First-principles data

Task: estimate the B1WC result for HgSc₂Se₄ [P-42m] (remark: without LO-TO splitting).
Answer: highest optical phonon frequency at Γ 293 1/cm

Task: estimate the r2SCAN+rVV10 result for SrAu3Zn2 [P6/mmm] (remark: doubtful: it includes the strain energy of another functional's geometry).
Answer: formation enthalpy -0.5 eV atom⁻¹